DFT results

IrSi64 (R-3m), interstitial C
functional: r²SCAN
remark: with the framework broken
E_b of one added C atom: -1.83 eV

Sc3In2Te6 (C2/m, No. 12), interstitial C
functional: r²SCAN+rVV10
E_b of one added C atom: -2.80 eV
partial atomic volume of a single added C atom: -5.9 Å3
net spin moment change of the simulation cell after inserting one carbon atom: 0.00 Bohr magnetons

Zr3O (R32, No. 155), interstitial C
functional: r²SCAN
E_b of one added C atom: 1.78 eV
partial atomic volume of a single added C atom: 3.2 Å3
net spin moment change of the simulation cell after inserting one carbon atom: 0.00 Bohr magnetons

ordered Hf0.5Zr0.5N (R-3m, No. 166), interstitial C
functional: r²SCAN
remark: with one N atom pushed out of its site
E_b of one added C atom: -3.88 eV
partial atomic volume of a single added C atom: 11.3 Å3

Sc3SbTe2 (Immm, No. 71), interstitial C
functional: r²SCAN+rVV10
E_b of one added C atom: -1.50 eV
partial atomic volume of a single added C atom: 17.5 Å3
net spin moment change of the simulation cell after inserting one carbon atom: 0.00 Bohr magnetons

orthorhombic Ni2Si, interstitial C
functional: r²SCAN
E_b of one added C atom: -2.84 eV
partial atomic volume of a single added C atom: 8.9 Å3
net spin moment change of the simulation cell after inserting one carbon atom: 0.00 Bohr magnetons

CsCl-type RhZn, interstitial C
functional: r²SCAN
E_b of one added C atom: -1.46 eV
partial atomic volume of a single added C atom: 9.8 Å3
net spin moment change of the simulation cell after inserting one carbon atom: 0.00 Bohr magnetons